Calculated properties

At the r2SCAN meta-GGA level, wolframite-type ScTaO4 (P2/c) shows a bulk modulus of 190 GPa.
According to r2SCAN+U, monoclinic LiNi2MnO4 (P2/c) has an energy of formation of -1.65 eV/atom.